First-principles data

GGA-PBEsol predicts that rhombohedral Al<sub>3</sub>GaMg<sub>2</sub>O<sub>8</sub> [R3m] has an E<sub>form</sub> of -2.87 eV atom⁻¹. r2SCAN meta-GGA predicts that orthorhombic AuCaIn [Pnma] has an E<sub>form</sub> of -0.77 eV atom⁻¹. PET-OMAD-S (machine-learned potential) predicts that AlScGaIn<sub>3</sub>P<sub>6</sub> [C2] has an E<sub>form</sub> of -0.39 eV atom⁻¹. GGA-PBEsol gives Cd<sub>8</sub>SO<sub>4</sub>SeTe<sub>2</sub> [Pm] an E<sub>form</sub> of -0.64 eV atom⁻¹. DFT-LDA predicts that ZrV3Mo2N6 [P3m1] (remark: doubtful: it includes the strain energy of another functional's geometry) has an E<sub>form</sub> of -1.25 eV atom⁻¹. r2SCAN meta-GGA gives hexagonal BiK<sub>2</sub>Na [P6<sub>3</sub>/mmc] an E<sub>form</sub> of -0.53 eV atom⁻¹. HSE06 hybrid DFT predicts that orthorhombic CoMo<sub>3</sub>Ni<sub>2</sub>Si<sub>3</sub> [Imm2] (remark: doubtful: it includes the strain energy of another functional's geometry) has an E<sub>form</sub> of 0.15 eV atom⁻¹. DFT-LDA gives tetragonal BaPdSi<sub>3</sub> [I4mm] (remark: doubtful: it includes the strain energy of another functional's geometry) an E<sub>form</sub> of -0.59 eV atom⁻¹. PET-MAD-S 1.6 (machine-learned potential) predicts that tetragonal Al<sub>2</sub>S<sub>2</sub>Se [I4<sub>1</sub>md] has an E<sub>form</sub> of -1.19 eV atom⁻¹. HSE06 hybrid DFT predicts that tetragonal GeHf<sub>4</sub>Ni [I422] (remark: doubtful: it includes the strain energy of another functional's geometry) has an E<sub>form</sub> of -0.45 eV atom⁻¹. r2SCAN meta-GGA gives orthorhombic Ba<sub>2</sub>La<sub>6</sub>S<sub>5</sub>Te<sub>3</sub> [Imm2] (remark: doubtful: it includes the strain energy of another functional's geometry) an E<sub>form</sub> of -2.09 eV atom⁻¹. HSE06 hybrid DFT predicts that Au3Al2 [R-3m] (remark: doubtful: it includes the strain energy of another functional's geometry) has an E<sub>form</sub> of -0.25 eV atom⁻¹.